Crystal  System  Theory  Remark  ²⁹Si HFC A_xx (principal value of smallest magnitude) [MHz]  Intermediate-magnitude principal value of the ²⁹Si hyperfine tensor [MHz]  ²⁹Si principal hyperfine coupling constant of largest magnitude [MHz]
diamond cubic Si  Hfᵢ, charge +1, spin 3/2, about Td symmetry, nucleus: Si with 4 Si at 2.32 to 2.35 Å, 4.84 Å from the atom with the most spin, mean of 4 alike  HSE06  the isotropic part lacks core polarization  -8.28  -8.28  -9.11